DFT results

beta-Ga2O3, Ca atom occupying a Ga lattice site adjacent to a Li interstitial defect, charge +1, spin 1/2, on the Ga site with 6 O at a mean 2.00 Å, about C1 symmetry, nucleus: O with 2 Ga at 1.91 to 2.07 Å and 1 Ca at 2.31 Å, with the most spin by PBEsol on HSE06 geometries → isotropic hyperfine parameter a for ¹⁷O -25.3 MHz, ¹⁷O anisotropic hfi parameter (A∥ − a)/2 -77.1 MHz, ¹⁷O nuclear quadrupole coupling e²Qq/h -7.06 MHz, local spin population from Voronoi analysis 0.525 electrons
amorphous 1:2:1 indium-gallium-zinc oxide, O atom (bonded to 1 In, 1 Ga and 1 Zn at 1.84 to 2.05 Å), quenched structure 6, no defects by r²SCAN (remark: such values missed their lab check; a learned potential made the glass) → ¹⁷O C_Q 5.32 MHz, η (EFG) 0.55
vitreous InGaZnO4, reaction Ga-O + CH3OH → Ga-OCH3 + H-O of one molecule with one Ga-O bond, one site selected for a low-lying product, d(Ga–O) = 1.84 Å, attacked Ga with 4 O neighbors, leaving O with 2 Ga and 1 Zn, ∠ at O = 111° and 123° from this bond by PBE0-D3(BJ) on r2SCAN+rVV10 geometries (remark: a learned potential made the glass) → theoretical E_g (Γ point, unreacted cell without the molecule) 3.34 eV, theoretical Γ-point band gap of the supercell in the pre-reaction complex 3.46 eV, theoretical E_g(Γ) at the transition state 3.42 eV, theoretical E_g (supercell, Γ, product state) 3.45 eV
amorphous SiO2 with 4.1 OH per nm², Ge atom (in GeH2; bonded to 2 H, and to 2 O of the surface) of the adsorbed product of the step O-H* + O-GeH3* → (O)2GeH2* + H2 (earlier: Ge2H6 binds at O-H and loses GeH3 as GeH4; GeH3 = germyl), coverage 0.69 per nm² by HSE06 ΔSCF on r2SCAN+rVV10 geometries (remark: not checked against measurements; one small patch, and a learned potential made the glass; the surface is metastable, as it has a lower form; a 3p hole stands in for the 3d one; the product may have lower forms) → Ge 3d5/2 binding energy shift relative to Ge bonded to 3 H and Ge in gas-phase Ge2H6 1.52 eV